DFT results

Q: What does HSE06 give for Cs1 Ga1 H2 [Cmcm]?
A: The calculated band gap Eg is 1.49 eV.

Measurements on CaS (Fm-3m) find a formation enthalpy of -477 kJ/mol (oldhamite, 298.15 K).
Task: estimate the HSE06+D3 result for rock-salt CaS.
Answer: formation enthalpy -2.49 eV atom⁻¹

Task: estimate the r2SCAN result for the (102) surface of Ir2B [P21/m].
Answer: electron work function 5.62 eV

Q: What does r²SCAN+rVV10 give for Mg8 N12 P3 Sb1 [Cm]?
A: The total magnetic moment per atom is 0.00 Bohr magnetons per atom.